DFT results

| crystal | method | remark | result |
|---|---|---|---|
| Fe/Au(111) (single adatom, B step, triangular microfacet) | transition-state theory on PBEsol with r2SCAN+rVV10's prefactor | the same calculation in r2SCAN+rVV10 missed its lab check on barriers | terrace hopping rate per path at 25 °C 1.3e+11 s⁻¹ |
| Hf/Pt(111) (single adatom, B step, triangular microfacet) | transition-state theory on RPBE with PBEsol's prefactor | the same calculation in r2SCAN+rVV10 missed its lab check on barriers; a lower route may have been missed; the adatom is metastable, as it's lower once it enters or rearranges the surface | terrace hopping rate per path at 25 °C 3.2e+09 s⁻¹; terrace hopping rate per path at 100 °C 1.2e+10 s⁻¹; terrace hopping rate per path at 250 °C 5.3e+10 s⁻¹ |
| a single Sb adatom at a B step (with a triangular microfacet) of Ag(111) | transition-state theory on r2SCAN+rVV10 | this method missed its lab check on barriers; only a scale, as the barrier is under 3 kT | terrace hopping rate per path at 25 °C 4.1e+11 s⁻¹; terrace hopping rate per path at 100 °C 5.5e+11 s⁻¹; terrace hopping rate per path at 250 °C 7.7e+11 s⁻¹; terrace hopping rate per path at 400 °C 9.3e+11 s⁻¹ |
| single Ir adatom at a square-microfacet (A-type) step on the Ni(111) surface | transition-state theory on r2SCAN+rVV10 with RPBE's prefactor | this method missed its lab check on barriers; only a scale, as the barrier is under 3 kT | terrace hopping rate per path at 25 °C 3.2e+11 s⁻¹; terrace hopping rate per path at 100 °C 4.6e+11 s⁻¹; terrace hopping rate per path at 250 °C 6.9e+11 s⁻¹; terrace hopping rate per path at 400 °C 8.6e+11 s⁻¹ |
| a single Pd adatom at a close-packed step of fcc Co(100) | transition-state theory on RPBE | the same calculation in r2SCAN+rVV10 missed its lab check on barriers | terrace hopping rate per path at 25 °C 5100 s⁻¹; terrace hopping rate per path at 100 °C 280000 s⁻¹; terrace hopping rate per path at 250 °C 2.7e+07 s⁻¹; terrace hopping rate per path at 400 °C 3.3e+08 s⁻¹ |